* amorphous InGaZnO4 of low density (5.53 g/cm³), In atom (bonded to 5 O and 1 H; to 6 O without the defect; 2.00 Å from the defect) at interstitial H (charge -1; as H on metal; nearest metals In at 2.0 Å, In at 2.0 Å, Zn at 2.4 Å, Zn at 2.9 Å and In at 3.1 Å): r²SCAN (remark: not checked against measurements; a learned potential made the glass; usually not the lowest form at this charge; without the cell's charged background, about 0.2 eV higher per unit of positive charge; with the core hole its sign may differ) initial-state indium 1s core-electron binding energy minus its mean value in the film without defects 0.04 eV, In 1s BE shift (initial state only, same atom, defective minus pristine) -0.33 eV